Computed values

Compound & Space group & Method & Energy of formation [eV/atom] \\
\hline
La$_6$GaGe$_2$ & Immm & DFT (r2SCAN) & -0.61 \\
AgCuF4 & C2/c & r2SCAN+U & -1.54 \\